First-principles data

Q: What does HSE06 ΔSCF on r2SCAN+rVV10 geometries give for a surface Hf atom (bonded to 5 O, and to Cl of the adsorbate; 1.7 Å below the adsorbate-free surface's top heavy atom) beside reacted HfCl4 (split into Cl3Hf (on Hf and O) and Cl (on Hf)) on bare amorphous HfO2 (coverage 0.84 per nm²) (remark: its lab check passed, but had no case like this; one small patch, and a learned potential made the glass; its calibration, in a metal, may not carry over; other products may be lower; less sure for a transition metal in a compound)?
A: The Hf 4f7/2 binding energy (referenced to the vacuum level of the adsorbate-free surface, calibrated to one measured line) is 22.07 eV.